crystal & space group & theory & result \\
\hline
MnCo$_5$Pt$_6$ & P2/m, No. 10 & DFT (r2SCAN) & mean Bader charge on manganese atoms 0.99 e; mean Bader charge on cobalt atoms 0.57 e; mean Bader charge on platinum atoms -0.64 e \\
Mn$_3$O(PO$_4$)$_3$ & P2$_1$/m, No. 11 & r²SCAN+U & mean Bader charge on manganese atoms 2.04 e; mean Bader charge on phosphorus atoms 3.89 e; mean Bader charge on oxygen atoms -1.37 e \\